Computed values

We ran r2SCAN meta-GGA on hexagonal V3WS6 (P6_322) and found that its W 5d orbital occupancy per atom is 5.0, its occupied W 5d band center relative to the valence band maximum is -3.31 eV, its V 3d orbital occupancy per atom is 3.9, its occupied V 3d band center relative to the valence band maximum is -2.69 eV, its S 3p orbital occupancy per atom is 4.5 and its occupied S 3p band center relative to the valence band maximum is -4.67 eV.
When Pd6SnB2 (C2/m) is calculated with r2SCAN meta-GGA, the E_f is -0.29 eV/atom.
When orthorhombic MnRu2 (Cmcm) is calculated with r2SCAN meta-GGA, the Drude plasma energy ħΩ_p is 3.52 eV, the root-mean-square Fermi velocity is 2.83 ×10⁵ m/s, the ρ·λ is 12.2 ×10⁻¹⁶ Ω m², the min. plasma freq. is 2.97 eV, the max. plasma freq. is 4.07 eV and the ρλ product along the best axis is 9.31 ×10⁻¹⁶ Ω m².
When orthorhombic Fe3Co3Ni2 (Immm) is calculated with r2SCAN meta-GGA, the saturation magnetization is 2.03 T and the electron spin polarisation at εF is -38 %.